Calculated properties

Q: What does DD-r2SCANH give for Si2N2O (Cmc21) (+0.8% biaxial strain in the (100) plane)?
A: The calculated band-gap energy is 8.05 eV.

Q: What does DFT-PBEsol give for Zn6S2TeSe3 (P1) (+0.75% uniaxial strain along [001])?
A: The calculated band-gap energy is 1.29 eV.

Q: What does AM05 give for Zr2VMo (Fm-3m) (remark: not the ground state)?
A: The calculated band-gap energy is 0.00 eV.

Task: estimate the AM05 result for pyrite-type PtP₂ (Pa3̄).
Answer: calculated band-gap energy 1.19 eV

Q: What does GW (G₀W₀@r2SCAN) give for BaSr₂NiO₄ (C2/c)?
A: The calculated band-gap energy is 2.82 eV.

Q: What does evGW0@PBEsol give for AgZn₂GaTe₄ (I4̄2m)?
A: The calculated band-gap energy is 1.62 eV.

Task: estimate the vdW-DF3-opt2 result for MgHf₂O₅ (Cmcm).
Answer: calculated band-gap energy 4.77 eV

Task: estimate the HISS result for brownmillerite Sr2In2O5 (Ima2).
Answer: calculated band-gap energy 3.02 eV